Computed values

At the PET-OMat-S (machine-learned potential) level, monoclinic Sn$_{2}$GeSi$_{7}$C$_{2}$ [Cm, monoclinic] (remark: doubtful: the cell and its end members may not have kept one structure) shows a Ge$_{3}$Si$_{7}$C$_{2}$–Sn$_{3}$Si$_{7}$C$_{2}$ mixing energy (Cm endmembers as reference) of 11.62 meV/atom.